Calculated properties

crystal	symmetry	theory	formation energy per atom [eV/atom]
BiLuO₄	No. 13	r2SCAN meta-GGA	-2.18